Calculations on an O atom (bonded to 2 In and 2 Ga; to 1 In and 2 Ga without the defect; 3.46 Å from the defect) at an O vacancy (charge +2; the missing O was bonded to 2 In and 1 Ga; nearest metals In at 2.3 Å, Ga at 2.7 Å, In at 2.8 Å, Ga at 3.1 Å and Ga at 3.3 Å) in amorphous multicomponent oxide with In, Ga and Zn cations in a mole ratio of 1:4:1 with DFT-r2SCAN (remark: such values missed their lab check; a learned potential made the glass) yield a ¹⁷O C_Q of -3.45 MHz and an electric field gradient asymmetry parameter of 0.71.

Calculations on a Ge–H defect pair (Ge_Y–H_i) in cubic yttria in Ia-3 (charge -1, spin 1/2, on the Y site with 6 O at a mean 2.28 Å, about C1 symmetry, nucleus: O with 3 Y at 2.19 to 2.21 Å, 3.01 Å from the atom with the most spin) with DFT-HSE06 (remark: this charge is never the stable one) yield a Fermi contact hyperfine coupling a_iso of ¹⁷O of -7.62 MHz, a ¹⁷O dipolar hyperfine coupling T (A∥ = a_iso + 2T) of -2.42 MHz, a ¹⁷O quadrupole coupling constant of -0.67 MHz, an asymmetry parameter η of 0.81, a Voronoi spin population of the atom of 0.016 electrons and a PAW-sphere s spin population of the atom of 0.001 electrons.

With LAK on r2SCAN geometries, we obtain for an O atom (bonded to 2 In and 2 Zn; to 2 In and 1 Zn without the defect; 2.44 Å from the defect) at an O vacancy holding one H (charge +1; as H on metal; the missing O was bonded to 2 In and 2 Zn; nearest metals Zn at 1.5 Å, In at 2.2 Å, In at 2.3 Å, Zn at 2.3 Å and Zn at 3.4 Å) in amorphous multicomponent oxide with In, Ga and Zn cations in a mole ratio of 3:1:1 (remark: such values missed their lab check; a learned potential made the glass) a ¹⁷O C_Q of 2.81 MHz.

Calculations on a Ga atom (bonded to 4 O; 3.69 Å from the defect) at an O vacancy with one H 2.2 Å away (charge -1; as H on metal; the missing O was bonded to 2 In and 2 Ga; the metals nearest to the vacant site are In at 1.5 Å, Zn at 1.7 Å, In at 2.3 Å, Ga at 2.8 Å and Ga at 3.7 Å) in amorphous multicomponent oxide with In, Ga and Zn cations in a mole ratio of 4:2:3 with DFT-r2SCAN (remark: such values missed their lab check; a learned potential made the glass; metals trap two of the electrons, and in HSE06 such forms are almost never as stable as charge +1; the sign means little, as η is near 1) yield a ⁷¹Ga QCC (C_Q) of -17.8 MHz and an electric field gradient asymmetry parameter of 0.96.

With PBEsol on HSE06 geometries, we obtain for a F–Ti defect pair (FO–TiHf) in HfSiO4 (hafnium silicate) in I41/amd (charge -1, spin 1, about Cs symmetry, nucleus: Ti with 7 O at 2.11 to 2.36 Å, part of the defect and with the most spin) (remark: transition-metal guests' couplings missed their lab check; the orbital term is left out, and may be large) a ⁴⁷Ti anisotropic hyperfine coupling b (A∥ = a + 2b) of -5.26 MHz.

With r2SCAN+rVV10, we obtain for the reaction Zr* + 4 F* + 3 Ga(NMe2)3(g) → Zr vacancy + ZrF(NMe2)3(g) + 3 GaF(NMe2)2(g) at a top Zr atom (originally bonded to 6 F; already out on the surface, 6.4 Å from its lattice site) on fluorinated monoclinic ZrO2(-111), with 18.0 F per nm² (in a rebuilt form of the surface, 1.33 nm² cell) (remark: this method missed its lab check on which materials etch; the last uptake includes an O atom's return to its site; the surface has many rebuilt forms, and lower ones may exist; the surface is metastable, as it has a lower form) a ΔE_rxn per atom removed (overall reaction) of 3.87 eV.

With DFT-HSE06, we obtain for Cl on O's site next to interstitial O in alpha-Al2O3 in R-3c (charge 0, spin 1/2, about C1 symmetry, nucleus: Cl with 4 Al at 2.16 to 2.31 Å, part of the defect, 3.12 Å from the atom with the most spin) (remark: this charge is never the stable one) a ³⁵Cl NQCC of 13.3 MHz, an asymmetry parameter η of 0.84, a Voronoi spin population of the atom of -0.003 electrons, a p-orbital spin population in the atom's PAW sphere of -0.001 electrons and a Nd↑ − Nd↓ in the atom's PAW sphere of -0.001 electrons.

With harmonic transition-state theory on RPBE//rev-vdW-DF2, we obtain for SiHCl3* → SiCl3* + H* on Si-terminated IrSi(011) (b < a < c) with 7.6 Cl nm⁻² preadsorbed (1.57 nm² cell) (remark: the layer rearranges into a higher form than its reference, and a lower one may exist; may be too fast, as any rise to the separated fragments isn't counted; the reactant is unbound in this method, so this means little) a log10 k_fwd (s⁻¹) at 200 °C of -18.0, a log10 k_fwd (s⁻¹) at 300 °C of -12.9 and a log10 k_fwd (s⁻¹) at 400 °C of -9.4.

With DFT-r2SCAN, we obtain for an O atom (neighbours Zn at 1.87 Å (which has 4 O), Zn at 1.92 Å (4 O), Zn at 1.96 Å (4 O); 3.88 Å from the defect) at an O vacancy holding one H (charge -1; as H on metal; the missing O was bonded to 1 In and 3 Zn; nearest metals In at 1.5 Å, Zn at 1.8 Å, Zn at 1.9 Å, Zn at 2.2 Å and In at 3.3 Å) in amorphous In-Zn oxide (In:Zn = 1:3) (remark: such values missed their lab check; a learned potential made the glass; it may ionize in a larger cell; metals trap two of the electrons, and in HSE06 such forms are almost never as stable as charge +1) a ¹⁷O C_Q of 4.20 MHz and an electric field gradient asymmetry parameter of 0.67.

Calculations on a Ga atom (with a share of the trapped electrons; neighbours O at 1.85, 1.86 and 1.93 Å; nearest metal Ga at 2.37 Å; 2.02 Å from the defect) at an O vacancy (charge 0; the missing O was bonded to 2 Ga and 1 Zn; nearest metals Ga at 1.0 Å, Ga at 2.0 Å, Zn at 2.4 Å, Zn at 3.1 Å and Zn at 3.6 Å) in amorphous multicomponent oxide with In, Ga and Zn cations in a mole ratio of 1:3:6 with r2SCAN ΔSCF (remark: not checked against measurements; a learned potential made the glass) yield a ΔEB(Ga 2p) with respect to the pristine-film Ga average of -0.56 eV.

With DFT-r2SCAN, we obtain for a F–Y defect pair (FO–YLa) in A-type lanthana (charge +1, on the O site with 6 La at 2.73 Å, atom: Y with 6 O at 2.20 to 2.58 Å and 1 F at 2.86 Å, part of the defect) a ground-state Bader charge of Y of 2.19 e.

Calculations on a C adatom on Nb(100) with r2SCAN+rVV10 yield a shortest distance to an Nb atom at the most stable adsorption site of 2.17 Å, a vertical distance above the outermost atom of the clean surface, at the minimum-energy site of 0.67 Å, a net Bader charge at the lowest-energy adsorption site of -1.72 e and an adatom local spin magnetic moment, magnitude, by Hirshfeld analysis at the energetically most favorable site of 0.00 μB.